Within HSE06, a two-dimensional structure of MgCdCl4 (+4% uniaxial strain in its plane, at right angles to a shortest lattice vector, other dimensions held) is found to have a calculated direct band gap of 5.773 eV.